Calculated properties

| compound | space group | theory | result |
|---|---|---|---|
| Pd2AuCu3 | P4/mmm | BEEF-vdW | mean atomic volume 15 A^3/atom |
| elpasolite-type F6GaK2Na | Fm-3m, #225 | GGA-PBEsol | highest Γ-point phonon frequency of the simulation cell 540.1 cm^-1 |
| orthorhombic Ir5Nb3 | Amm2, #38 | MS2 | theoretical energy band gap 0.0 eV |
| monoclinic Au2MgSSe3Sn | Cm, #8 | GGA-PBEsol | mean atomic volume 25 A^3/atom |